DFT results

When a Si dangling bond (backed by three Si) near the interface of Si2N2O on Si(001) (1.0 Å into the Si from interface 2, total charge +1, reaction: Si-H + H in a bond of the channel → bare Si + H2) is calculated with hybrid DFT (HSE06) (remark: one path at one site in one model; the H2 is bound to the site; the reactants have a lower arrangement; this method missed its lab check), the energy of the initial state relative to the neutral dangling bond alone, H2 in the gas and a hole at the valence edge of Si is -0.30 eV.
When a Si dangling bond (backed by two O and one Si) near the interface of SiO2 on Si(001) (model 2) (0.9 Å into the amorphous SiO2 from interface 1, total charge +1, reaction: Si-H + H on an anion → bare Si + H2) is calculated with hybrid DFT (HSE06) (remark: one path at one site in one model; the bonds that change differ from those named; the reactants have a lower arrangement; this method missed its lab check), the energy of the initial state relative to the neutral dangling bond alone, H2 in the gas and a hole at the valence edge of Si is -0.55 eV.
We ran DFT (r2SCAN) on a Si dangling bond (backed by two Si and one O) near the interface of HfO2/SiO2 on Si(001) (0.6 Å into the Si from interface 1, the upper (001) face of Si against SiO2, total charge +1, reaction: Si-H + H on an anion → bare Si + H2) (remark: one path at one site in one model; the same calculation in HSE06 missed its lab check) and found that its energy of the initial state relative to the neutral dangling bond alone, H2 in the gas and a hole at the valence edge of Si is -0.07 eV, its energy of the transition state relative to the neutral dangling bond alone, H2 in the gas and a hole at the valence edge of Si is 0.14 eV and its energy of the final state relative to the neutral dangling bond alone, H2 in the gas and a hole at the valence edge of Si is -0.10 eV.
When a Si dangling bond back-bonded to three Si atoms near the Al₂O₃/Si(001) interface (0.5 Å into the Si from interface 2, the lower (001) face of Si against Al2O3, total charge +1, reaction: Si-H + H on an anion → bare Si + H2) is calculated with DFT (r2SCAN) (remark: one path at one site in one model; the same calculation in HSE06 missed its lab check), the energy of the initial state relative to the neutral dangling bond alone, H2 in the gas and a hole at the valence edge of Si is -1.45 eV, the energy of the transition state relative to the neutral dangling bond alone, H2 in the gas and a hole at the valence edge of Si is 0.38 eV and the energy of the final state relative to the neutral dangling bond alone, H2 in the gas and a hole at the valence edge of Si is 0.16 eV.